DFT results

According to r2SCAN+D4, lutetium oxyiodide (P4/nmm, #129) has a ρ of 7.67 g/cm³ and an energy relative to competing phases of -80 meV/atom.